DFT results

Calculations on Hg2MgSe5Zn2 (100) (I-4m2) (8.3 Å film) with r2SCAN meta-GGA yield a surface energy per unit area of 0.32 J m-2. With SG4, we obtain for AuCoCu4Sn6 (100) (C2/m) (6.2 Å film) (remark: doubtful: it includes the strain energy of another functional's geometry) a surface energy per unit area of 1.16 J m-2. Calculations on Ni3Sn4 (0001) (R-3m) (8.7 Å film) with r2SCAN meta-GGA yield a surface energy per unit area of 0.85 J m-2. Calculations on AuC2Rb (110) (P4/mmm) (15.8 Å film) with PET-OMat-S (machine-learned potential) yield a surface energy per unit area of 0.09 J m-2.